According to PBEsol, ScInN2 (space group P3m1) (-1.5% biaxial strain in the (0001) plane) has a static dielectric constant ε$_0$ of 12.6. According to PBEsol, ordered Ge$_{1.5}$Si$_{1.5}$N$_4$ (space group C2, monoclinic) (+0.8% [001] uniaxial strain) has a static dielectric constant ε$_0$ of 10.7.